gas-phase formation of Si(CH3)3(OCH3) and H2 from SiH(CH3)3 and CH3OH by protonolysis
functional: CCSD(T)//ωB97X-D3(BJ)
enthalpy change from reactants to products at 298 K: -98.0 kJ/mol

gas-phase reaction CH3CH2CH2CH3 → CH3CHCHCH3 + H2
functional: CCSD(T)//PBE0-D3(BJ)
remark: not checked against measurements
molar enthalpy of reaction at 298 K: 116.8 kJ/mol

gas-phase reaction Al(CH2CHCH2)(C2H5)2 → Al(CH2CHCH2)(C2H5) + C2H5
functional: r²SCAN+rVV10//PBE0-D3(BJ)
remark: not checked against measurements
molar enthalpy of reaction at 298 K: 272.6 kJ/mol

formation of Mo(OH)F4I from MoOF4 and HI via gas-phase addition
functional: PBE0-D3(BJ)//ωB97X-D3(BJ)
remark: not checked against measurements
enthalpy change from reactants to products at 298 K: 57.0 kJ/mol

gas-phase silylation Pt(MeCp)(CH3)3 + SiH2Cl2 → Pt(SiHCl2)(MeCp)(CH3)2 + CH4
functional: ωB97M-V//ωB97X-D3(BJ)
remark: not checked against measurements
enthalpy change from reactants to products at 298 K: -156.8 kJ/mol
reaction free energy ΔG at 100 °C and 1 bar: -140.4 kJ/mol
reaction free energy ΔG at 200 °C and 1 bar: -135.8 kJ/mol
reaction free energy ΔG at 300 °C and 1 bar: -131.1 kJ/mol
reaction free energy ΔG at 400 °C and 1 bar: -126.3 kJ/mol

gas-phase formation of SiCl3N(CH3)2 and HCl from SiCl4 and HN(CH3)2 by protonolysis
functional: CCSD(T)//ωB97X-D3(BJ)
enthalpy change from reactants to products at 298 K: 4.9 kJ/mol

oxidative addition Rh(acac)(g) + H2(g) → RhH2(acac)(g), acac: acetylacetonate
functional: CCSD(T)//ωB97X-D3(BJ)
remark: the same calculation in ωB97M-V missed its lab check on transition metals' reaction enthalpies; a ground state's spin is unsure; a species has a lower, rearranged form
enthalpy change from reactants to products at 298 K: -103.6 kJ/mol

the gas-phase reaction Zr(MeCp)2Me(OMe) → Zr(MeCp)2HMe + HCHO
functional: ωB97M(2)//PBE0-D3(BJ)
remark: not checked against measurements
reaction enthalpy change, ΔH_rxn (298 K): 235.6 kJ/mol

gas-phase reaction GeH3(tBu) → GeH2 + isobutane
functional: CCSD(T)//PBE0-D3(BJ)
remark: not checked against measurements
reaction enthalpy change, ΔH_rxn (298 K): 133.0 kJ/mol

gas-phase reaction iPr-dad → CH3CH(CH3)NCHCHNH + CH3CHCH2, iPr-dad: 1,4-diisopropyl-1,4-diazabutadiene
functional: r²SCAN+rVV10//PBE0-D3(BJ)
remark: not checked against measurements
molar enthalpy of reaction at 298 K: 101.5 kJ/mol

gas-phase reaction TaCl4(NHtBu) → TaCl4(NH2) + Me2C=CH2
functional: PBE0-D3(BJ)
remark: not checked against measurements
reaction enthalpy change, ΔH_rxn (298 K): 69.0 kJ/mol
ΔS_rxn at 298 K and 1 bar: 173 J/(mol K)

gas-phase reaction InMe2(NHiPr) → InMe2(NH2) + propene
functional: ωB97M-V//PBE0-D3(BJ)
remark: not checked against measurements
reaction enthalpy change, ΔH_rxn (298 K): 63.0 kJ/mol
ΔrG (298 K, 1 bar): 9 kJ/mol
ΔrG (500 K, 1 bar): -30 kJ/mol
ΔrG (700 K, 1 bar): -69 kJ/mol

the gas-phase ligand exchange MoF5 + Al(CH3)3 → Mo(CH3)F4 + Al(CH3)2F
functional: ωB97M-V//ωB97X-D3(BJ)
remark: not checked against measurements
enthalpy change from reactants to products at 298 K: -121.9 kJ/mol
reaction free energy ΔG at 100 °C and 1 bar: -125.4 kJ/mol
reaction free energy ΔG at 200 °C and 1 bar: -126.8 kJ/mol
reaction free energy ΔG at 300 °C and 1 bar: -128.3 kJ/mol
reaction free energy ΔG at 400 °C and 1 bar: -129.8 kJ/mol

gas-phase reaction Zr(NMe2)3(NEt2) → Zr(NHEt)(NMe2)3 + C2H4
functional: CCSD(T)//PBE0-D3(BJ)
remark: not checked against measurements
reaction enthalpy change, ΔH_rxn (298 K): 81.4 kJ/mol

gas-phase reaction MoO2F2 + H2 → MoO2HF + HF
functional: r²SCAN-D4//PBE0-D3(BJ)
remark: not checked against measurements
reaction enthalpy change, ΔH_rxn (298 K): 136.3 kJ/mol

gas-phase protolysis CoCp2 + CH3OH → Co(CH3O)Cp + CpH
functional: PBE0-D3(BJ)//ωB97X-D3(BJ)
remark: the same calculation in ωB97M-V missed its lab check on transition metals' reaction enthalpies
enthalpy change from reactants to products at 298 K: 87.7 kJ/mol

gas-phase reaction CF3C(O)CCOH → OHCCCO + CF3
functional: ωB97M-V//PBE0-D3(BJ)
remark: not checked against measurements
molar enthalpy of reaction at 298 K: 309.6 kJ/mol

gas-phase reaction MoOBr3 → MoOBr2 + Br
functional: RPBE//PBE0-D3(BJ)
remark: not checked against measurements
molar enthalpy of reaction at 298 K: 263.0 kJ/mol

formation of PtF5 and SiH3F from PtF6 and SiH3 via gas-phase abstraction
functional: r²SCAN-D4//ωB97X-D3(BJ)
remark: the same calculation in ωB97M-V missed its lab check on transition metals' reaction enthalpies; strong spin-orbit coupling is left out
enthalpy change from reactants to products at 298 K: -349.2 kJ/mol

gas-phase reaction Al(CH3CH(CH3)O)I2 → AlI2 + CH3CH(CH3)O
functional: r²SCAN+rVV10//PBE0-D3(BJ)
remark: not checked against measurements
molar enthalpy of reaction at 298 K: 435.2 kJ/mol

gas-phase reaction Al(CH3CH(CH2)CH3)2(dmap) → Al(CH3CH(CH2)CH3)2 + dmap, dmap: 1-dimethylamino-2-propoxide
functional: ωB97M-V//PBE0-D3(BJ)
remark: not checked against measurements
molar enthalpy of reaction at 298 K: 587.6 kJ/mol

gas-phase ligand exchange between RhF6 and Al(CH3)2Cl to form RhClF5 and Al(CH3)2F
functional: PBE0-D3(BJ)//ωB97X-D3(BJ)
remark: not checked against measurements
enthalpy change from reactants to products at 298 K: -57.2 kJ/mol

the gas-phase reaction SiH3OCH(CH2N(CH3)2)(CH3) → CH3N(CH3)CH2C(CH3)O + SiH4
functional: optB88-vdW//PBE0-D3(BJ)
remark: not checked against measurements
molar enthalpy of reaction at 298 K: 134.5 kJ/mol

gas-phase reaction CHF3 → CF2 + HF
functional: ωB97M-V//PBE0-D3(BJ)
remark: not checked against measurements
molar enthalpy of reaction at 298 K: 228.5 kJ/mol